Simulation summary

Q: What does optB88-vdW give for a neutral Ti vacancy in Ti2Rh5Si (Pbam) (32-atom cell, from the pure elements) (remark: doubtful: it includes the strain energy of another functional's geometry)?
A: The E_form is 3.44 eV.

Q: What does r²SCAN+rVV10 give for a neutral N interstitial in Sc4InC2S (No. 187) (32-site supercell, all Δμ = 0 relative to the elemental phases)?
A: The E_form is -0.50 eV.

Task: estimate the HSE result for a neutral Cl-site vacancy in francium silver indium chloride (Fr2AgInCl6) (No. 225) (40-site supercell, all Δμ = 0 relative to the elemental phases) (remark: doubtful: it includes the strain energy of another functional's geometry).
Answer: E_form 2.70 eV

Task: estimate the r²SCAN+rVV10 result for a neutral vanadium-site vacancy in barium vanadium nitride (Ba2VN3) (No. 63) (36-site supercell, all Δμ = 0 relative to the elemental phases).
Answer: E_form 11.79 eV

Task: estimate the r²SCAN+D3(BJ)-ATM result for a neutral In-site vacancy (site 1 of 4) in indium gallium aluminum arsenide (In4Ga3AlAs8) (No. 6) (32-site supercell, all Δμ = 0 relative to the elemental phases) (remark: doubtful).
Answer: E_form 3.73 eV

Q: What does LDA give for a neutral Ni vacancy in Sc2IrNi3 (R-3m) (24-atom cell, from the pure elements) (remark: doubtful: it includes the strain energy of another functional's geometry)?
A: The E_form is 2.50 eV.

Task: estimate the PET-OMat-S+D3(BJ) (machine-learned potential) result for a neutral Zn-on-Cd antisite defect (site 2 of 4) in cadmium mercury zinc telluride (Cd4HgZnTe6) (No. 8) (36-site supercell, all Δμ = 0 relative to the elemental phases).
Answer: E_form 0.01 eV

Task: estimate the r²SCAN result for a neutral O-site vacancy (site 3 of 4) in UPb2TeO8 (No. 14) (24-site supercell, all Δμ = 0 relative to the elemental phases).
Answer: E_form 3.40 eV